Simulation summary

Task: estimate the r²SCAN result for a (100) film of VGeSb (about 7 Å thick (on the ordered crystal's own axes), with Nb for the outermost V).
Answer: density of states within about 0.2 eV of the Fermi energy 0.598 states/eV per atom, spin polarization near the Fermi level -5.43 % and highest spin moment of any atom 0.792 μB